Computed values

hexagonal Pt₂ZrAl intermetallic in P6₃/mmc, (10-10) slab, top layer a half-occupied layer of Al, then Pt₂Zr | r2SCAN | surface energy per unit area 2.09 J m-2